compound  symmetry  method  largest atomic magnetic moment [μ_B]  Js [T]  energy advantage of parallel spin alignment over the best alternative arrangement [meV per magnetic atom]
NaMn5O8  Cm  r2SCAN meta-GGA  3.91  0.30  -58
KFeCl4  Pm  r²SCAN+U+rVV10  3.89  0.00  -4